We ran PBE+D3(BJ) on NaLiS2 in P3m1, No. 156 ((0001)-plane biaxial strain: +1.5%) (remark: doubtful: the differences between the cells may be largely numerical noise or rounding) and found that its electron effective mass m* is 0.57 m0.
We ran PBEsol on Sn3GeO8 in Pmmm and found that its electron effective mass m* is 0.18 m0.
We ran r2SCAN+D3(BJ) on W2Mo2SSe7 in Pm, No. 6 ((001)-plane biaxial strain: +4.5%) and found that its electron effective mass m* is 0.52 m0.
When SnGe3Se2S2 in Pm, No. 6 ((001) plane strained biaxially by +3%, remaining dimensions unchanged) is calculated with rev-vdW-DF2, the electron effective mass m* is 0.30 m0.
When ScInAlGaN4 in Imma, No. 74 is calculated with PBEsol, the electron effective mass m* is 0.24 m0.
We ran r2SCAN on InGa4N5 in I-4, No. 82 and found that its electron effective mass m* is 0.14 m0.
When HfGeO4 in P-4m2, No. 115 is calculated with PBE, the electron effective mass m* is 0.24 m0.
When SnGe3S4 in Pm, No. 6 is calculated with LDA (remark: doubtful), the electron effective mass m* is 0.24 m0.
When Al4Se3S in R3m, No. 160 is calculated with PBE+D3(BJ), the electron effective mass m* is 0.45 m0.
We ran vdW-DF-cx on In2Hf2O7 in C2/m, No. 12 and found that its electron effective mass m* is 0.47 m0.
We ran PBEsol on Y2GaAlP4 in Cm, No. 8 and found that its electron effective mass m* is 0.18 m0.
We ran PBEsol on Zr3HfO8 in P-4m2, No. 115 ((001) plane strained biaxially by +2%, remaining dimensions unchanged) and found that its electron effective mass m* is 0.79 m0.
We ran PBEsol on InGaAl4N6 in Cm, No. 8 and found that its electron effective mass m* is 0.24 m0.
We ran r2SCAN+rVV10 on MoSeTe in R3m, No. 160 and found that its electron effective mass m* is 0.60 m0.
When CaPb2Zr3O9 in Amm2, No. 38 is calculated with PBEsol, the electron effective mass m* is 0.62 m0.
When BaSrTi2O6 in Pmm2, No. 25 (under 3 GPa) is calculated with GLLB-SC, the electron effective mass m* is 0.78 m0.
We ran LDA on Mg2ZnS2Se in Cm, No. 8 and found that its electron effective mass m* is 0.20 m0.
We ran PBE+D3(BJ) on Sn3ZnO4 in P4mm, No. 99 and found that its electron effective mass m* is 0.49 m0.
We ran PBE+D3(BJ) on InGaSSe in P3m1, No. 156 ((0001) plane strained biaxially by +3%, remaining dimensions unchanged) and found that its electron effective mass m* is 0.10 m0.
When K2CoI4 in P21/m (-0.8% biaxial strain in the (001) plane) is calculated with PBEsol (remark: doubtful), the electron effective mass m* is 2.31 m0.
When beta-Si3N4 (under uniaxial strain of -3% in the [1-100] direction) is calculated with r2SCAN, the electron effective mass m* is 0.49 m0. Experimentally, Si3N4 (amorphous) has an electron mass of 0.5 m_e (film, approximate value).
We ran PBE on Ca2ScTaO6 in Pmm2, No. 25 (remark: doubtful) and found that its electron effective mass m* is 0.93 m0.
When Ca2PbF6 in P-3m1, No. 164 is calculated with PBEsol, the electron effective mass m* is 0.73 m0.
When SbPbAsO6 in P312, No. 149 is calculated with mBJ, the electron effective mass m* is 0.44 m0.